Computed values

Task: estimate the DFT-HSE06 result for CdPbTe2 (P-4m2).
Answer: calculated lowest direct bandgap 1.705 eV

Task: estimate the PET-OMat-S+D3(BJ) (machine-learned potential) result for NiClI (R3m).
Answer: Hill-averaged shear modulus GH 22.95 GPa, polycrystalline Young's modulus (Hill) 59.04 GPa, second-order elastic constant C11 101.7 GPa, second-order elastic constant C12 34.33 GPa, second-order elastic constant C13 15.97 GPa and second-order elastic constant C33 83.52 GPa

Q: What does DFT-PBEsol give for Co3Fe (Pm-3m)?
A: The DOS within ~0.2 eV of EF is 1.026 states/eV per atom, the Fermi velocity averaged over the Fermi surface is 3.461 10⁵ m/s and the maximum spin magnetic moment on a single atom is 2.578 Bohr magnetons.

Task: estimate the DFT-r2SCAN result for ordered GeSe0.5Te0.5 (Cm).
Answer: calculated lowest direct bandgap 0.834 eV

Task: estimate the DFT-PBEsol result for ordered Mg0.25Cd0.5Zn0.25O (P3m1).
Answer: V/N 14.0 Å³/atom

Task: estimate the DFT-r2SCAN result for beta′-AgZn.
Answer: length of lattice vector a 3.146 Å, ρ_calc 9.242 g/cm³ and average distance from each atom to its closest neighbor 2.724 Å
In the lab, it shows a = 3.162 Å (CsCl type (B2)).

Task: estimate the RPBE result for CuAu-ordered Ga2SbAs (P-4m2) (-1.6% biaxial strain in the (110) plane).
Answer: calculated band gap 0.00 eV
Measurements on unstrained GaAs0.5Sb0.5 (alloy, F-43m) find a band gap of 0.81 eV.

Q: What does HSE06@PBE give for InAl2Sb3 (Cm)?
A: The calculated lowest direct bandgap is 1.263 eV.

Q: What does PET-OMAD-S (machine-learned potential) give for PbZnTe2 (R-3m) (remark: without LO-TO splitting)?
A: The top zone-centre optical mode is 120 1/cm.

Task: estimate the DFT-PBE result for Ba2SbI (P4/mmm) (ε_biax = +1.6% in the (001) plane).
Answer: ε⊥ (normal to the (001) plane) -0.249 %

Task: estimate the SCAN result for AlNbO4 (P-4m2) (remark: doubtful).
Answer: hole conductivity effective mass (directional harmonic mean) 1.048 m₀

Task: estimate the PW91 result for alpha-MgH2 (P42/mnm).
Answer: effective mass of electrons 0.48 m₀

Q: What does SCAN give for MnFeCoNi9 (P4mm)?
A: The magnetic moment per atom is 1.27 Bohr magnetons per atom.

Q: What does DFT-PBE give for TaNb2N3 (P-6m2) (+2.25% biaxial strain in the (0001) plane)?
A: The DOS within ~0.2 eV of EF is 0.104 states/eV per atom.

Task: estimate the DFT-PBEsol result for Cs2PbSnCl6 (P4/m).
Answer: hole conductivity effective mass (directional harmonic mean) 0.167 m₀

Task: estimate the SCAN result for ordered Hf0.5Zr0.5O2 (Pc) (remark: doubtful).
Answer: hole conductivity effective mass (directional harmonic mean) 2.438 m₀